Simulation summary

orthorhombic AgYSrTeSe2 (Cmcm)
functional: r2SCAN and r2SCAN+rVV10
ε_s: 15.7